Computed values

Compound, System, Functional, Remark, log10 of the unblocked reaction probability per gas-surface encounter at 300 °C (no blocking by the layer)
elementary step CH3OH* → CH3O* + H* on I-covered Mo(321) with 6.3 preadsorbed I atoms per nm², periodic surface cell of 1.11 square nanometres, harmonic transition-state theory on RPBE//rev-vdW-DF2, "the layer rearranges into a higher form than its reference, and a lower one may exist; any barrier to entering the layer is left out", -10.5
the reaction Ru(acac)2(CO)2* → Ru(acac)2(CO)* + CO* on Ru(0001) precovered with 5.0 CH3 per nm², "1.59 nm² cell, acac: acetylacetonate", harmonic transition-state theory on optB88-vdW//rev-vdW-DF2, "the same calculation in rev-vdW-DF2 missed its lab check on clean surfaces' barriers; any barrier to entering the layer is left out; may be too fast, as any rise to the separated fragments isn't counted", 0.0
"loss of one O atom from adsorbed O3 to the Rh(211) surface, leaving O2* and O*, at an oxygen precoverage of 7.5 atoms per nm²", periodic surface cell of 1.07 square nanometres, harmonic transition-state theory on optB88-vdW//rev-vdW-DF2, "the same calculation in rev-vdW-DF2 missed its lab check on clean surfaces' barriers; the layer rearranges into a higher form than its reference, and a lower one may exist; any barrier to entering the layer is left out; no saddle, as the path falls straight to the products", 0.0